Simulation summary

rigid-ion Morse (force field) gives Ba1 O9 Sn1 Sr2 Ti2 (space group P3m1) (+3% equibiaxial strain in (112̄0)) a ΔE vs. the undeformed cell of 22.23 meV atom⁻¹ and a mean in-plane stress (negative in compression) of 8.890 GPa.
MACE-MPA-0+D3(BJ) (machine-learned potential) gives Mg5Zn2O7 (space group C2/m) (+3% uniaxial strain along [010]) a ΔE vs. the undeformed cell of 5.230 meV atom⁻¹ and a stress along the uniaxial loading direction (positive for tension) of 5.623 GPa.
PET-OMat-S (machine-learned potential) gives Ge1 Pd1 Pt3 Si3 (space group Pm) (+4.5% equibiaxial strain in (100)) a ΔE vs. the undeformed cell of 28.33 meV atom⁻¹ and a mean in-plane stress (negative in compression) of 6.099 GPa.
r2SCAN meta-GGA gives HfTi3O8 (space group Pmmm) (+1.6% uniaxial strain along [010], other dimensions held) a ΔE vs. the undeformed cell of 3.734 meV atom⁻¹ and a stress along the uniaxial loading direction (positive for tension) of 7.159 GPa.
MACE-MPA-0+D3(BJ) (machine-learned potential) gives beta-gallium monosulfide (space group P6₃/mmc) (+1% equibiaxial strain in (0001)) a ΔE vs. the undeformed cell of 1.953 meV atom⁻¹ and a mean in-plane stress (negative in compression) of 1.366 GPa.
CHGNet 0.3.0 (machine-learned potential) predicts that theta-Al2O3 (space group C2/m) (-0.8% biaxial strain in the (001) plane) has a ΔE vs. the undeformed cell of 1.077 meV atom⁻¹ and a mean in-plane stress (negative in compression) of -2.207 GPa.
PBE+D3(BJ) predicts that Hf2 S6 Zr1 (space group P3̄m1) (-2.25% equibiaxial strain in (0001)) has a ΔE vs. the undeformed cell of 12.36 meV atom⁻¹ and a mean in-plane stress (negative in compression) of -4.122 GPa.
DFT (PBE) predicts that a sheet of HfSSe (+2.4% biaxial strain in its plane) has a ΔE vs. the undeformed cell of 12.20 meV atom⁻¹ and a mean in-plane 2D stress (positive = tensile) of 1.962 N/m.
DFT-LDA predicts that omeiite (OsAs2) (space group Pnnm) (+0.5% biaxial strain in the (010) plane) has a ΔE vs. the undeformed cell of 1.096 meV atom⁻¹ and a mean in-plane stress (negative in compression) of 2.003 GPa.
CHGNet 0.3.0 (machine-learned potential) predicts that MoSi2-type Cr₂Al (+2% [110] uniaxial strain, lateral dimensions fixed) has a ΔE vs. the undeformed cell of 3.428 meV atom⁻¹ and a stress along the uniaxial loading direction (positive for tension) of 4.529 GPa.
MACE-MPA-0 (machine-learned potential) gives cadmium metastannate (space group C2/m) (-2.4% equibiaxial strain in (100)) a ΔE vs. the undeformed cell of 7.276 meV atom⁻¹ and a mean in-plane stress (negative in compression) of -3.601 GPa.
HSE06 hybrid DFT gives SrTiO3 (space group P4mm) (+1.6% biaxial strain in the (001) plane) (remark: doubtful: it includes the strain energy of another functional's geometry) a ΔE vs. the undeformed cell of 5.190 meV atom⁻¹.
PET-MAD-S 1.6+D3(BJ) (machine-learned potential) predicts that cubic BaTiO3 (space group Pm-3m) (-2% uniaxial strain along [001]) has a ΔE vs. the undeformed cell of 4.360 meV atom⁻¹ and a stress along the uniaxial loading direction (positive for tension) of -5.641 GPa.
PBE+D3(BJ) predicts that elemental selenium (space group P3₁21) (-1.5% equibiaxial strain in (0001)) has a ΔE vs. the undeformed cell of 1.112 meV atom⁻¹ and a mean in-plane stress (negative in compression) of -0.503 GPa.
MACE-MPA-0 (machine-learned potential) predicts that Hf3 Ni2 Si3 (space group Cmcm) (+1% equibiaxial strain in (001)) has a ΔE vs. the undeformed cell of 2.851 meV atom⁻¹ and a mean in-plane stress (negative in compression) of 2.945 GPa.
DFT (PBE) gives half-Heusler ZrCoBi (-1.5% uniaxial strain parallel to [001]) a ΔE vs. the undeformed cell of 3.159 meV atom⁻¹ and a stress along the uniaxial loading direction (positive for tension) of -3.329 GPa.
DFT (PBE) predicts that NaPO3 (space group R-3c) (+1.5% biaxial strain in the (0001) plane) has a ΔE vs. the undeformed cell of 1.160 meV atom⁻¹ and a mean in-plane stress (negative in compression) of 1.002 GPa.
PET-MAD-S 1.6 (machine-learned potential) predicts that Al1 Bi2 Cu12 Zn1 (space group P6̄m2) (-1.6% uniaxial strain parallel to [112̄0]) has a ΔE vs. the undeformed cell of 0.821 meV atom⁻¹ and a stress along the uniaxial loading direction (positive for tension) of -1.220 GPa.
DFT-LDA predicts that Co1 Fe2 Ni1 (space group P4/mmm) (-2.25% [100] uniaxial strain, lateral dimensions fixed) (remark: doubtful: it includes the strain energy of another functional's geometry) has a ΔE vs. the undeformed cell of -12.91 meV atom⁻¹.
PET-OMat-S (machine-learned potential) predicts that RuCuAl2 (space group Amm2) (-3% biaxial strain in the (001) plane, other dimensions held) has a ΔE vs. the undeformed cell of 28.56 meV atom⁻¹ and a mean in-plane stress (negative in compression) of -12.17 GPa.
Tersoff (force field) gives Ge1 Si2 (space group P3̄m1) (+2.4% equibiaxial strain in (0001)) a ΔE vs. the undeformed cell of 14.79 meV atom⁻¹ and a mean in-plane stress (negative in compression) of 4.572 GPa.
BLYP+D3(BJ) gives berndtite (stannic sulfide) (space group P3̄m1) (-1.6% equibiaxial strain in (0001)) a ΔE vs. the undeformed cell of 4.705 meV atom⁻¹ and a mean in-plane stress (negative in compression) of -2.177 GPa.
DFT (PBEsol) gives In2GaAlAs4 (space group Pmm2) (+3.6% biaxial strain in the (010) plane, other dimensions held) a ΔE vs. the undeformed cell of 26.87 meV atom⁻¹ and a mean in-plane stress (negative in compression) of 4.445 GPa.
Stillinger-Weber (force field) gives zinc-blende CdS (space group F-43m) (-0.75% biaxial strain in the (110) plane) a ΔE vs. the undeformed cell of 1.181 meV atom⁻¹ and a mean in-plane stress (negative in compression) of -1.023 GPa.
PET-OMat-S (machine-learned potential) predicts that Hf3 Mo3 N8 Nb2 (space group Pm) (+3% [100] uniaxial strain, lateral dimensions fixed) has a ΔE vs. the undeformed cell of 11.73 meV atom⁻¹ and a stress along the uniaxial loading direction (positive for tension) of 10.94 GPa.
MACE-MPA-0 (machine-learned potential) predicts that MnFePtCo5 (space group Pmmm) (+2% uniaxial strain along [010]) has a ΔE vs. the undeformed cell of 3.380 meV atom⁻¹ and a stress along the uniaxial loading direction (positive for tension) of 4.215 GPa.
DFT (PBEsol) predicts that As1 Mg3 P1 (space group Pmm2) (-3% equibiaxial strain in (010)) has a ΔE vs. the undeformed cell of 14.41 meV atom⁻¹ and a mean in-plane stress (negative in compression) of -3.521 GPa.
rigid-ion Morse (force field) gives γ-calcium orthosilicate (space group Pnma) (-4.5% biaxial (001) strain at constant perpendicular cell length) a ΔE vs. the undeformed cell of 39.31 meV atom⁻¹ and a mean in-plane stress (negative in compression) of -11.35 GPa.
SevenNet-0 (machine-learned potential) predicts that Ag6 Au1 Pd1 (space group P4/mmm) (-2% uniaxial strain parallel to [001]) has a ΔE vs. the undeformed cell of 0.680 meV atom⁻¹ and a stress along the uniaxial loading direction (positive for tension) of -0.602 GPa.
SevenNet-0 (machine-learned potential) gives TaNbN (space group P4/nmm) (+0.8% uniaxial strain along [110]) a ΔE vs. the undeformed cell of 0.483 meV atom⁻¹ and a stress along the uniaxial loading direction (positive for tension) of 1.496 GPa.
MACE-MPA-0 (machine-learned potential) predicts that ordered Ge₀.₅Si₂.₅N₄ (space group Pm) (+2.4% equibiaxial strain in (010)) has a ΔE vs. the undeformed cell of 18.87 meV atom⁻¹ and a mean in-plane stress (negative in compression) of 11.18 GPa.
DFT (PBE) gives silver(I) tellurite (space group C2/m) (-2% uniaxial strain parallel to [100]) a ΔE vs. the undeformed cell of 0.280 meV atom⁻¹ and a stress along the uniaxial loading direction (positive for tension) of -0.198 GPa.